{"compound": "Cu4Rh", "space_group": "R-3m", "method": "DFT-r2SCAN", "remark": "the magnetic order is undecided", "net moment [μB per atom]": 0.05}
{"compound": "BiLa5As4", "space_group": "R-3m", "method": "r²SCAN+rVV10", "bulk modulus [GPa]": 67}
{"compound": "Sn3As2Te2S4", "space_group": "R-3m", "method": "r²SCAN+rVV10", "shear modulus [GPa]": 26, "Young's modulus [GPa]": 66}
{"compound": "Al2Te4O11", "space_group": "P21/c", "method": "r²SCAN+D4", "shear modulus [GPa]": 43, "Young's modulus [GPa]": 105}